First-principles data

| Crystal | Symmetry | Case | Functional | Remark | Result |
|---|---|---|---|---|---|
| Sn2GeSiO8 | I-4 | - | rigid-ion Morse (force field) | without LO-TO splitting | highest optical phonon frequency at Γ 884 cm⁻¹ |
| GeSiO4 | C2 | +1.6% biaxial strain in the (001) plane | DFT-PBE | - | conduction-band effective mass 0.56 m₀ |
| cubic Co2NiSn | Fm-3m, No. 225 | - | MACE-MPA-0 (machine-learned potential) | - | enthalpy of formation 0.07 eV/atom |
| tetragonal Sr2MgWO6 (strontium magnesium tungstate) | P4/mbm, No. 127 | - | PET-MAD-S 1.6+D3(BJ) (machine-learned potential) | - | volume 12.5 Å^3/atom |
| tetragonal Fe5Pt3Ni2 | P4/mmm, No. 123 | -3% biaxial strain in the (100) plane | DFT-PBEsol | doubtful | energy relative to the unstrained structure 33.60 meV atom⁻¹ |
| rhombohedral VTaC2 | R-3m, No. 166 | - | DFT-PBE | - | volume 10.2 Å^3/atom |
| monoclinic ordered Zr0.25Ti0.75Si | Pm, No. 6 | +1.2% biaxial strain in the (100) plane | DFT-PBE | - | a-axis lattice constant 5.068 Å; unit cell dimension b 3.732 Å; unit-cell parameter c 6.754 Å; D_calc 4.514 g/cm³; average nearest-neighbor distance ⟨d_NN⟩ 2.532 Å; shortest Si–neighbor distance in the first coordination shell 2.431 Å |
| monoclinic ordered PtSi0.25Ge0.75 | Pm, No. 6 | - | DFT-PBE | - | D_calc 12.90 g/cm³; average nearest-neighbor distance ⟨d_NN⟩ 2.488 Å; a-axis lattice constant 5.799 Å; unit cell dimension b 3.704 Å; unit-cell parameter c 6.150 Å; lattice parameter β (conventional cell) 90.16 ° |
| KCoNiIn9 | P-6m2 | - | TPSS | doubtful: the k-mesh, or the interpolation on it, may be too coarse | density of states N(E) averaged over approximately E_F ± 0.4 eV 0.320 states/eV per atom |
| MgPbHfTiO6 | Amm2 | at 6 GPa | PET-OMat-S (machine-learned potential) | - | volume 13.4 Å^3/atom |
| monoclinic VPtTe4 | P2/m, No. 10 | - | r2SCAN+rVV10 | - | density of states N(E) averaged over approximately E_F ± 0.2 eV 0.426 states/eV per atom; degree of spin polarisation around E_F 24.48 %; highest spin magnetic moment among all atomic sites 1.866 μB |
| Sn5Si | P3m1 | - | DFT-PBEsol | - | volume 32.0 Å^3/atom |
| monoclinic MgTiO3 (magnesium titanate) | C2/c, No. 15 | - | DFT-PBE | doubtful | conduction-band effective mass 4.63 m₀ |
| cubic MgCoCr4O8 | F-43m, No. 216 | - | DFT-r2SCAN | - | magnetic moment 0.64 Bohr magnetons per atom |
| monoclinic ordered Sn0.5Ge0.5Se | Cm, No. 8 | - | HSE06@PBE | - | calculated minimum direct band gap 0.279 eV |
| orthorhombic In4Al2P3As3 | Pmm2, No. 25 | -3% biaxial strain in the (001) plane | DFT-PBEsol | - | a-axis lattice constant 4.000 Å; unit cell dimension b 4.017 Å; unit-cell parameter c 18.07 Å; D_calc 4.751 g/cm³; average nearest-neighbor distance ⟨d_NN⟩ 2.474 Å; shortest P–neighbor distance in the first coordination shell 2.386 Å |